Calculated properties

Task: estimate the rev-vdW-DF2 result for an ordered monolayer of the alcohol C4H10O (R-OH → RO* + ½ H2, R = butyl) on bare Ru(0001) surface (packing density 3.97 molecules/nm², 1 per supercell).
Answer: count of tail torsion angles in the gauche state 0 per cell, mean number of adsorbate–substrate bonds 3 per molecule and average distance from the adsorbate's O to the surface Ru atoms it is bonded to 2.18 Å

Q: What does rev-vdW-DF2 give for an ordered monolayer of the phosphonic acid C18H39O3P (R-PO(OH)2 → RPO3H* + H*, R = octadecyl, H* on a surface anion) on pristine (0001) face of the α polymorph of Al₂O₃ (packing density 5.11 molecules/nm², 1 per supercell) (remark: protons moved, so the layer isn't quite the equation's product; includes a rearrangement of the surface)?
A: The count of tail torsion angles in the gauche state is 0 per cell, the mean number of adsorbate–substrate bonds is 3 per molecule and the average distance from the adsorbate's O to the surface Al atoms it is bonded to is 1.84 Å.

Task: estimate the rev-vdW-DF2 result for an ordered monolayer of the phosphonic acid C12H27O3P (R-PO(OH)2 → RPO3* + H2, R = dodecyl) on bare W(110) surface (packing density 3.54 molecules/nm², 1 per supercell).
Answer: count of tail torsion angles in the gauche state 0 per cell, mean number of adsorbate–substrate bonds 3 per molecule and average distance from the adsorbate's O to the surface W atoms it is bonded to 2.07 Å

Task: estimate the rev-vdW-DF2 result for an ordered monolayer of the carboxylic acid C19H38O2 (R-COOH → RCOO* + H*, R = octadecyl, H* on a surface anion) on bare monoclinic HfO₂(1̄11) substrate (packing density 4.58 molecules/nm², 2 per supercell).
Answer: count of tail torsion angles in the gauche state 0 per cell, mean number of adsorbate–substrate bonds 1.5 per molecule and average distance from the adsorbate's O to the surface Hf atoms it is bonded to 2.19 Å

Task: estimate the rev-vdW-DF2 result for an ordered monolayer of the amine C18H39N (R-NH2 → RNH2*, R = octadecyl) on bare Cu(100) surface (packing density 4.51 molecules/nm², 2 per supercell).
Answer: count of tail torsion angles in the gauche state 0 per cell, mean number of adsorbate–substrate bonds 1 per molecule and average distance from the adsorbate's N to the surface Cu atoms it is bonded to 2.17 Å

Q: What does rev-vdW-DF2 give for an ordered monolayer of the silanetriol C11H24O3Si (O-H* + R-Si(OH)3 → O-Si(OH)2R* + H2O, R = undec-10-enyl) on hydroxylated (0001) surface of α-quartz SiO₂ (geminal silanols, 9.7 OH/nm²) (packing density 4.87 molecules/nm², 1 per supercell) (remark: the silanes aren't cross-linked; includes a rearrangement of the surface)?
A: The count of tail torsion angles in the gauche state is 0 per cell, the mean number of adsorbate–substrate bonds is 1 per molecule and the Si(molecule)–O(surface) bond length is 1.64 Å.

Task: estimate the rev-vdW-DF2 result for an ordered monolayer of the thiol C12H23F3S (R-SH → RS* + ½ H2, R = 12,12,12-trifluorododecyl) on bare Co(0001) (4.76 molecules per nm², 1 per cell).
Answer: count of tail torsion angles in the gauche state 0 per cell, mean number of adsorbate–substrate bonds 3 per molecule and average distance from the adsorbate's S to the surface Co atoms it is bonded to 2.26 Å

Task: estimate the rev-vdW-DF2 result for an ordered monolayer of the sulfonic acid C12H26O3S (R-SO3H → RSO3* + ½ H2, R = dodecyl) on clean TiN(100) surface (packing density 3.74 molecules/nm², 1 per supercell).
Answer: count of tail torsion angles in the gauche state 0 per cell, mean number of adsorbate–substrate bonds 2 per molecule and average distance from the adsorbate's O to the surface Ti atoms it is bonded to 2.08 Å

Task: estimate the rev-vdW-DF2 result for an ordered monolayer of the phosphonic acid C4H11O3P (R-PO(OH)2 → RPO3H* + ½ H2, R = butyl) on bare Au(111) surface (packing density 3.92 molecules/nm², 2 per supercell) (remark: without the herringbone reconstruction).
Answer: count of tail torsion angles in the gauche state 0 per cell, mean number of adsorbate–substrate bonds 2 per molecule and average distance from the adsorbate's O to the surface Au atoms it is bonded to 2.30 Å

Q: What does rev-vdW-DF2 give for an ordered monolayer of the sulfonic acid C8H18O3S (R-SO3H → RSO3* + H*, R = octyl, H* on a surface anion) on clean Cu₂O(111) surface (packing density 4.84 molecules/nm², 3 per supercell) (remark: a non-stoichiometric surface may be more stable; not every molecule is bonded to the surface; protons moved, so the layer isn't quite the equation's product; includes a rearrangement of the surface)?
A: The count of tail torsion angles in the gauche state is 0 per cell, the mean number of adsorbate–substrate bonds is 1 per molecule and the average distance from the adsorbate's O to the surface Cu atoms it is bonded to is 2.05 Å.

Q: What does rev-vdW-DF2 give for an ordered monolayer of the phosphonic acid C8H19O3P (R-PO(OH)2 → RPO3H* + H*, R = octyl, H* on a surface anion) on bare rutile TiO2(110) (5.23 molecules per nm², 2 per cell) (remark: sensitive to the slab's thickness; not every molecule is bonded to the surface; protons moved, so the layer isn't quite the equation's product)?
A: The count of tail torsion angles in the gauche state is 0 per cell, the mean number of adsorbate–substrate bonds is 1 per molecule and the average distance from the adsorbate's O to the surface Ti atoms it is bonded to is 2.04 Å.

Task: estimate the rev-vdW-DF2 result for an ordered monolayer of the carboxylic acid C13H26O2 (R-COOH → RCOO* + ½ H2, R = dodecyl) on bare Ta(110) (5.21 molecules per nm², 2 per cell) (remark: a carboxylate has bent over, and binds through its carbon too).
Answer: count of tail torsion angles in the gauche state 0 per cell, mean number of adsorbate–substrate bonds 4.5 per molecule, average distance from the adsorbate's O to the surface Ta atoms it is bonded to 2.15 Å and average distance from the adsorbate's C to the surface Ta atoms it is bonded to 2.57 Å

Task: estimate the rev-vdW-DF2 result for an ordered monolayer of the thiol C11H24S (R-SH → RS* + ½ H2, R = undecyl) on bare Ag(111) (3.97 molecules per nm², 2 per cell) (remark: without the metal adatoms that real thiolates bind).
Answer: count of tail torsion angles in the gauche state 0 per cell, mean number of adsorbate–substrate bonds 2.5 per molecule and average distance from the adsorbate's S to the surface Ag atoms it is bonded to 2.58 Å

Task: estimate the rev-vdW-DF2 result for an ordered monolayer of the carboxylic acid C19H38O2 (R-COOH → RCOO* + H*, R = octadecyl, H* on a surface anion) on bare monoclinic ZrO₂(1̄11) substrate (packing density 4.51 molecules/nm², 2 per supercell).
Answer: count of tail torsion angles in the gauche state 0 per cell, mean number of adsorbate–substrate bonds 1.5 per molecule and average distance from the adsorbate's O to the surface Zr atoms it is bonded to 2.22 Å

Q: What does rev-vdW-DF2 give for an ordered monolayer of the sulfonic acid C4H10O3S (R-SO3H → RSO3* + ½ H2, R = butyl) on bare Mo(110) surface (packing density 4.09 molecules/nm², 2 per supercell)?
A: The count of tail torsion angles in the gauche state is 0 per cell, the mean number of adsorbate–substrate bonds is 3 per molecule and the average distance from the adsorbate's O to the surface Mo atoms it is bonded to is 2.26 Å.

Q: What does rev-vdW-DF2 give for an ordered monolayer of the carboxylic acid C19H38O2 (R-COOH → RCOO* + H*, R = octadecyl, H* on a surface anion) on bare monoclinic WO₃(001) substrate (packing density 3.69 molecules/nm², 2 per supercell) (remark: protons moved, so the layer isn't quite the equation's product)?
A: The count of tail torsion angles in the gauche state is 0 per cell, the mean number of adsorbate–substrate bonds is 1 per molecule and the average distance from the adsorbate's O to the surface W atoms it is bonded to is 2.23 Å.

Q: What does rev-vdW-DF2 give for an ordered monolayer of the phosphonic acid C12H27O3P (R-PO(OH)2 → RPO3H* + H*, R = dodecyl, H* on a surface anion) on bare wurtzite ZnO(10-10) (packing density 2.98 molecules/nm², 1 per supercell) (remark: protons moved, so the layer isn't quite the equation's product)?
A: The count of tail torsion angles in the gauche state is 0 per cell, the mean number of adsorbate–substrate bonds is 2 per molecule and the average distance from the adsorbate's O to the surface Zn atoms it is bonded to is 1.92 Å.

Task: estimate the rev-vdW-DF2 result for an ordered monolayer of the carboxylic acid C19H38O2 (R-COOH → RCOO* + ½ H2, R = octadecyl) on bare Ir(111) surface (packing density 5.24 molecules/nm², 1 per supercell).
Answer: count of tail torsion angles in the gauche state 0 per cell, mean number of adsorbate–substrate bonds 2 per molecule and average distance from the adsorbate's O to the surface Ir atoms it is bonded to 2.11 Å

Q: What does rev-vdW-DF2 give for an ordered monolayer of the aminosilane C14H16F17NSi (O-H* + R-SiMe2(NMe2) → O-SiMe2R* + HNMe2, R = 1H,1H,2H,2H-perfluorodecyl) on β-Si₃N₄(0001) terminated with 6.0 OH nm⁻² and 6.0 NH nm⁻² (packing density 2 molecules/nm², 1 per supercell)?
A: The count of tail torsion angles in the gauche state is 0 per cell, the mean number of adsorbate–substrate bonds is 1 per molecule and the Si(molecule)–O(surface) bond length is 1.68 Å.

Task: estimate the rev-vdW-DF2 result for an ordered monolayer of the thiol C11H24S (R-SH → RS* + ½ H2, R = undecyl) on bare Pt(111) surface (packing density 4.28 molecules/nm², 2 per supercell).
Answer: count of tail torsion angles in the gauche state 0 per cell, mean number of adsorbate–substrate bonds 2.5 per molecule and average distance from the adsorbate's S to the surface Pt atoms it is bonded to 2.43 Å